DD-PBE0 on HSE06 geometries predicts that vanadium (V, which isn't a vacancy) on Ge's site in diamond-cubic Ge (Fd-3m) (at the measured lattice, charge -1, spin 1, about Td symmetry, nucleus: Ge with 4 Ge at 2.44 to 2.45 Å, 4.02 Å from the atom with the most spin, mean of 12 alike) (remark: the isotropic part lacks core polarization) has an isotropic hyperfine coupling A_iso of the ⁷³Ge nucleus of -4.56 MHz and a ⁷³Ge anisotropic hf coupling A_aniso (A∥ = A_iso + 2A_aniso) of -0.04 MHz.
r2SCAN+rVV10//rev-vdW-DF2 gives SiClN(CH3)2_ads → N(CH3)2_ads + SiCl_ads on ScSi(010) (Sc/Si-term., c < a < b) (remark: the same calculation in rev-vdW-DF2 missed its lab check; further bonds break past the saddle) an E_TS − E_IS, with the adsorbed reactant as initial state of 0.70 eV.
transition-state theory on PBEsol with r2SCAN+rVV10's prefactor gives a single Ni atom adsorbed on Al(111) at a biaxial strain of −3% (remark: not checked against measurements; the prefactor is assumed, and may be tenfold off) an exchange frequency per pathway with a surface atom at 25 °C of 32000 s⁻¹, an exchange frequency per pathway with a surface atom at 100 °C of 1.3e+06 s⁻¹, an exchange frequency per pathway with a surface atom at 250 °C of 8.7e+07 s⁻¹ and an exchange frequency per pathway with a surface atom at 400 °C of 8.9e+08 s⁻¹.
harmonic transition-state theory on r2SCAN+rVV10//rev-vdW-DF2 gives the reaction Si3H8* → SiH3SiH2SiH2* + H* on Si-terminated C54-TiSi2(111) precovered with 3.9 (Cp) per nm² (surface cell area 1.82 nm²) (remark: the same calculation in rev-vdW-DF2 missed its lab check on clean surfaces' barriers; the layer has a lower arrangement that the search missed; the barrier may be too high, as the path starts above the reactants' lowest state; the barrier may be too low, as DFT didn't follow the whole path) a log10(s_r) at 300 °C, with s_r the reactive sticking coefficient without blocking by the layer of -16.7.
HSE06 predicts that the Mg_Al-Zr_Al complex in alpha-Al2O3 (R-3c) (lowest formation energy configuration for each q) (remark: not checked against measurements) has a defect relaxation volume in charge state +1 at E_F = E_VBM of 15.5 Å^3 and a relaxation volume for q = +1, E_F at the CBM of 23.7 Å^3.
HSE06-D3(BJ)//r2SCAN+rVV10 gives the ligand transfer F* + SiCl(CH3)3 → Cl* + SiF(CH3)3, which hands Cl to a top Hf atom (originally bonded to 5 F and 3 O) on F-terminated m-HfO2(-111) (18.3 F nm⁻²) (1.31 nm² surface cell) (remark: not checked against measurements; a surface atom is also pulled from its site; the product has a lower form; the starting site has a lower form; the surface is metastable, as it has a lower form) an energy change of reaction, separated reactants to products after desorption of 0.40 eV and a ΔE_des of the gaseous product of 0.44 eV.
r2SCAN+rVV10 predicts that the reaction O-H* + Zr(NMe2)4 → O-Zr(NMe2)3* + HNMe2 (first ligand exchange) on non-crystalline SiO2 bearing 4.1 surface OH groups per nm² (1.45 nm² supercell) (remark: one patch of a glass that a learned potential made; other bonds change too) has a zero-point energy correction to the reaction energy (separated reactants to separated products) of 0.04 eV.
HSE06 gives Sc on Si's site in 3C-SiC (F-43m) (in its lowest form at each charge) (remark: not checked against measurements) a lowest eigenvalue of the elastic dipole tensor in charge state 0 (positive for lattice expansion) of 13.3 eV, an intermediate eigenvalue of the elastic dipole tensor in charge state 0 (positive for lattice expansion) of 13.9 eV and a largest principal value of the elastic dipole tensor in charge state 0 (positive for lattice expansion) of 13.9 eV.
HSE06 on r2SCAN geometries gives the 3C polytype of SiC (F-43m) with beryllium substituting for 3.12% of the silicon at a dopant density of 1.5×10²¹ cm⁻³ (without spin-orbit coupling, r2SCAN cell size and shape kept as before doping, periodically spaced neutral dopants, local point group 3m) (remark: not checked against measurements; another form is close in energy, and other methods may prefer it; its carriers are neither clearly free nor bound) an energy shift of the lowest minority-spin split CBM level relative to the undoped host of 0.086 eV, a spectral weight of the lowest level of the split conduction band edge (minority spin) of 33 %, a doping-induced shift of the second-lowest level of the split conduction band edge (minority spin) of 0.173 eV and a host CBM character of the second-lowest CBM-derived minority-spin level of 66 %.
harmonic transition-state theory on optB88-vdW//rev-vdW-DF2 gives the bond-breaking step that turns adsorbed SiHF2 into adsorbed SiHF plus fluorine adatom on Co/Si-terminated CoSi2(110) (remark: the same calculation in rev-vdW-DF2 missed its lab check on barriers) a log10 k_f(200 °C) in s⁻¹ of 6.6, a log10 k_f(300 °C) in s⁻¹ of 7.8, a log10 k_f(400 °C) in s⁻¹ of 8.6 and a log10 of the reverse rate coefficient in s⁻¹ per surface site at 300 °C, for unit coverages of the reacting species of 10.0.
rev-vdW-DF2 on r2SCAN+rVV10 geometries gives the reaction Si-O + HBr → Si-Br + H-O of one molecule with one Si-O bond in a-MgSiO3 (one site chosen for a low-lying TS, bond length 1.64 Å, attacked Si neighbors: 4 O, leaving O neighbors: 2 Si + 1 Mg, angles to the bond: 124°, 130°) (remark: the same calculation in r2SCAN+rVV10 missed its lab check on reaction energies; a learned potential made the glass; other bonds change too; the search is unsure in glasses with a metal) a ΔE_rxn (vs. free molecule + empty glass, negative = favourable) of 1.86 eV.
harmonic transition-state theory on rev-vdW-DF2 predicts that Cl2* -> 2 Cl* on Si-terminated NiSi2(111) (remark: this method missed its lab check on barriers; no saddle, as the path falls straight to the products; a reactant or product has no intact minimum) has a log10 of the reverse rate coefficient in s⁻¹ per surface site at 300 °C, for unit coverages of the reacting species of -21.9.
r²SCAN predicts that substitutional Mn on the Al site at the coincidence-site interface of Al-terminated θ-CuAl2(001) and TiN(001) (solute at an Al site, 1.0 Å from the interface plane, 0.72 nm² of interface per solute atom, matching 1:4 surface unit cells, rotated 0°, TiN at 0.3% and 0.3% strain) (remark: not checked against measurements; an idealized interface, with no sites tried inside the TiN) has an E_seg vs. substitutional solute in bulk CuAl2 (E_seg < 0: segregation favored) of -0.11 eV.
r2SCAN ΔSCF on r2SCAN+rVV10 geometries gives an O atom (in CO; bonded to C) of reacted Fe(CO)5 (split into C4FeO4 (on Cu) and CO (on Cu)) on bare Cu(111) slab (adsorbed at a surface density of 1.14 × 10¹⁴ per cm²) (remark: not checked against measurements; other products may be lower) a ΔE_B(O 1s) + Φ(adsorbate-free surface), relative to the average over 5 O bonded to C in gaseous Fe(CO)5 of -3.85 eV, an initial-state part of the O 1s shift (relative to O bonded to C in gaseous Fe(CO)5, a mean over 5 such atoms, after adding the adsorbate-free surface's work function) of -0.34 eV and a final-state (screening) part of the O 1s shift (relative to O bonded to C in gaseous Fe(CO)5, a mean over 5 such atoms, after adding the adsorbate-free surface's work function) of -3.51 eV.
harmonic transition-state theory on RPBE//rev-vdW-DF2 predicts that the reaction Ru(Me-amd)2(CO)2* → Ru(Me-amd)(CO)2* + Me-amd* on Ru(0001) (Me-amd: N,N'-dimethylacetamidinate) (remark: a ligand is bound by another atom than usual; DFT didn't follow the whole path) has a log10 of the reverse rate coefficient in s⁻¹ per surface site at 300 °C, for unit coverages of the reacting species of 5.2.
PBEsol ΔSCF on HSE06 geometries predicts that an O atom (bonded to 1 Si at 1.63 Å and 1 Zr at 1.94 Å with an angle of 130°; 3.1 Å from the defect's centre; 2.2 Å into the amorphous SiO2 from the SiO2/Hf0.5Zr0.5O2 interface nearest the channel's lower face) at interstitial H (charge -1; 2.5 Å into the amorphous SiO2 from the SiO2/Hf0.5Zr0.5O2 interface nearest the channel's lower face) in a stack of (001) silicon with Hf0.5Zr0.5O2 over an interlayer of SiO2 (remark: atoms' shifts narrowly missed their lab check; one small model of the interface; atoms move off their sites; a final state kept from drawing electrons into an empty level) has an O 1s core-level shift relative to the same atom in the defect-free structure of 0.07 eV, an initial-state contribution to the O 1s core-level shift relative to the same atom without the defect of 0.10 eV and a final-state term of ΔE_B(O 1s) relative to the same atom in the defect-free model of -0.03 eV.
LDA on r2SCAN+rVV10 geometries gives a free-standing (001) film of 6 cation layers cut from polar orthorhombic (Pca21) ZrO2 (polar axis c, 1×2 cell, with 2 × (OH⁻ added on the positive face and H⁺ added on the negative face), doped with 2 Sc for Zr and 1 O vacancy per 53 Å² cell, dopants in the outermost cation layer at the polarization's negative face) (remark: the same calculation in r2SCAN+rVV10 missed its lab check; the doped film is only metastable with the dopants in the middle; includes a lasting rearrangement of the host with the dopants in the middle; includes a rearrangement of a face with the dopants in the middle) a dopant segregation energy referenced to the mid-film site, negative when segregation is favored of -0.477 eV per Sc.
PBEsol on r2SCAN geometries gives Ir_C in hexagonal MoC (P-6m2) (remark: not checked against measurements; may not be converged with the cell's size) a defect formation energy of dissolved Ir, carbon chemical potential from diamond, Ir from its bulk of 7.01 eV.
ωB97M-V//ωB97X-D3(BJ) gives the product complex of the gas-phase ligand exchange MoCp2Cl2 + Al(CH3)3 → Mo(CH3)Cp2Cl + Al(CH3)2Cl (spin-zero state) (remark: not checked against measurements; spin-contaminated) a ΔH(298 K) relative to separated reactants of -167.5 kJ/mol.
r2SCAN on r2SCAN+rVV10 geometries predicts that the reaction Sn-O + NH3 → Sn-NH2 + H-O of one molecule with one Sn-O bond in amorphous ZnSnO3 (at one 2.06 Å bond picked as typical, with the attacked Sn bonded to 6 O, and the leaving O to 2 Zn and 2 Sn at angles of 91°, 98° and 104° to the bond) (remark: the same calculation in r2SCAN+rVV10 missed its lab check on reaction energies; a learned potential made the glass; other bonds change too; the search is unsure in glasses with a metal; the attacked bond doesn't fully break; includes a lasting rearrangement of the glass) has a ΔE_rxn (vs. free molecule + empty glass, negative = favourable) of 1.72 eV.
rev-vdW-DF2 gives N migration toward the interior of NiSi at its Ni/Si-terminated (010) facet (a, b, c labelled so that b < a < c, most weakly bound adatom of the N layer at 10.4 atoms per square nanometre (6 per cell), all other adatoms left adsorbed, from the lowest-energy site no deeper than 2.15 Å to the lowest-energy site between 2.15 and 4.3 Å deep) (remark: not checked against measurements; a host atom moved far off its site; metastable, as a structure with a displaced host atom lies lower; a whole plane shifted sideways, so it may depend on the slab's size; not the effective barrier, as the route passes a lower minimum that would trap the atom) a saddle-point energy relative to the initial site, ZPE not included of 1.57 eV.
LAK on r2SCAN geometries predicts that an O atom (neighbours Ga at 1.84 Å (which has 4 O), Ga at 1.85 Å (3 O), Zn at 2.04 Å (4 O); 4.84 Å from the defect) at an O vacancy holding one H (charge 0; as H on metal; the missing O was bonded to 2 Ga and 1 Zn; nearest metals Ga at 1.6 Å, Zn at 1.8 Å, Ga at 3.0 Å, Zn at 3.3 Å and Ga at 3.4 Å) in amorphous Ga-Zn oxide (Ga:Zn = 2:1) (remark: not checked against measurements; a learned potential made the glass; this form is never the stable one in HSE06) has a one-third of the trace of the ¹⁷O hyperfine tensor of -48.4 MHz, a ¹⁷O HFC tensor principal value of least magnitude of -33.8 MHz, an intermediate-magnitude principal component of the oxygen-17 hyperfine interaction of -33.9 MHz and a ¹⁷O hyperfine coupling A_zz (largest-magnitude principal value) of -77.5 MHz.
HISS gives Co_Ti in tetragonal SrTiO3 (I4/mcm) (M_tot = 2 μ_B at q = +1, M_tot = 1 μ_B at q = 0) (remark: the same atoms are lower as another defect; the spin is unsure; depends on the cell's size; may include a distortion of the host itself; such values missed their lab check) a reorganisation energy λ for q = +1, starting at the q = 0 equilibrium geometry of 0.88 eV, a mean number of phonons emitted (Huang–Rhys factor) on relaxing in charge state +1 from the charge 0 geometry of 20, an energy of the effective phonon mode at charge +1, 1D configuration coordinate for the +1/0 transition of 34 meV, a reorganisation energy λ for q = 0, starting at the q = +1 equilibrium geometry of 0.97 eV, a mean number of phonons emitted (Huang–Rhys factor) on relaxing in charge state 0 from the charge +1 geometry of 22 and an energy of the effective phonon mode at charge 0, 1D configuration coordinate for the +1/0 transition of 35 meV.
HSE06 gives W on Hf's site in HfZrO4 (Pc) (polar orthorhombic phase, Hf and Zr in alternate (001) planes, charge +1, spin 1/2, about C1 symmetry, nucleus: O with 1 W at 1.93 Å, 1 Hf at 2.23 Å and 1 Zr at 2.24 Å, 1.93 Å from the atom with the most spin) a ¹⁷O hyperfine coupling (A_xx + A_yy + A_zz)/3 of -0.19 MHz, an axial component of the ¹⁷O hyperfine tensor, (A∥ − A_iso)/2 of -9.47 MHz, a nuclear quadrupole coupling constant of ¹⁷O of 4.09 MHz, a η_Q of 0.27, a spin-up minus spin-down electron count in the atom's Voronoi cell of 0.060 electrons and an atomic p spin population ρ_p (PAW sphere) of 0.026 electrons.
HSE06 on r2SCAN geometries predicts that an O atom (bonded to 1 In and 2 Ga at 1.85 to 2.05 Å) in amorphous ternary oxide containing indium and gallium in a mole ratio of 1 to 2 (quenched, defect-free, sample ID 4) (remark: such values missed their lab check; a learned potential made the glass) has a nuclear quadrupole coupling constant C_Q of ¹⁷O of 5.44 MHz.
PBEsol ΔSCF on r2SCAN+rVV10 geometries gives an F atom (bonded to C) of intact adsorbed CF3 on bare Mo(110) (coverage 0.89 per nm²) (remark: its lab check passed, but had no case like this) a F 1s BE (vs. E_F, one-point calibration to experiment) of 686.98 eV.
rev-vdW-DF2 predicts that the dissociation of adsorbed Hf(N(CH3)2)(Cp) into adsorbed Hf(N(CH3)2) and adsorbed Cp on the Hf/N-terminated HfN(100) surface (remark: close to its periodic image, so may depend on the cell's size) has a hafnium-carbon distance in the activated complex (bond being broken) of 3.84 Å, an imaginary frequency of the transition state (magnitude, rigid slab) of 97 1/cm, a total net Bader charge of the adsorbed species in the TS geometry of -0.73 e and a ZPE(TS) − ZPE(reactant state) of -0.05 eV.
r2SCAN on r2SCAN+rVV10 geometries predicts that a surface Ti atom (bonded to 5 N, and to 2 C of the adsorbate; 0.3 Å above the adsorbate-free surface's top heavy atom) beside intact adsorbed RuCpEt(CO)2 on pristine TiN(100) (adsorbed at a surface density of 0.86 × 10¹⁴ per cm²) has a Q_Bader of Ti (ground state) of 1.82 e and a Ti Bader charge (core-hole state, incl. hole charge) of 1.46 e.
HSEsol gives P on Si's site next to Y on Hf's site in HfSiO4 (I41/amd) (in its lowest form at each charge) (remark: the supercell may bias an open shell's anisotropy; not checked against measurements) a ∂E^f/∂ε_biax, (001) plane, tensile ε > 0, q = +1, E_F = VBM of -192 meV/%, a strain derivative of the defect formation energy for uniaxial stress along [100] (tensile strain positive), charge state +1, E_F at the VBM, minimum over defect orientations of -96 meV/% and an upper limit over orientations of the formation energy vs. tensile strain slope, uniaxial stress along [100], charge +1, Fermi energy at the valence band edge of -85 meV/%.
ωB97M-V//r2SCAN+rVV10 predicts that the reaction Ga* + 3 F* + 2 NH3(g) → GaF3(NH3)2(g) at the added Ga atom (originally bonded to 6 F) on GaF3(01-12) with one added GaF3 unit (2.01 nm² cell) (remark: not checked against measurements) has a net reaction energy per atom removed of 0.19 eV.
PBEsol on HSE06 geometries predicts that Cr_Si in sinoite (Si2N2O) (net charge 0, spin quantum number 1, approx. C1 local symmetry) has a total spin population on the Cr atoms of 1.78 electrons, a total spin population on the N atoms of 0.11 electrons, a total spin population on the O atoms of 0.04 electrons and a total spin population on the Si atoms of 0.07 electrons.
RPBE on r2SCAN geometries gives vacancy-mediated iridium diffusion in hexagonal VN (P-6m2) (on the N sublattice, in a pair with one N vacancy) (remark: the same calculation in r2SCAN missed its lab check; may not be converged with the cell's size; an upper bound) an activation energy of diffusion at a fixed vacancy concentration of 2.06 eV.